InNbTi2 (space group P4/mmm, #123), neutral Ti-site vacancy (VTi), 32-atom cell by hybrid DFT (HSE06) => density of states within about 0.4 eV of the Fermi level 0.748 states/eV per atom
Ni8Co2MnFe (space group P-31m, #162) by HSE12s => density of states within about 0.4 eV of the Fermi level 0.337 states/eV per atom, spin polarisation near the Fermi level -30.07 %, largest spin moment on one atom 4.292 μB